| Formula | System | Theory | Remark | Reaction energy of the ligand's uptake [eV] |
|---|---|---|---|---|
| α-AlF₃(011̄2) at its sixfold-coordinated site | reaction Al(CO)* + CO(g) → Al(CO)2* at a top Al atom (originally bonded to 6 F), 1.92 nm² surface cell | RPBE//r2SCAN+rVV10 | not checked against measurements; a state may be metastable | 2.30 |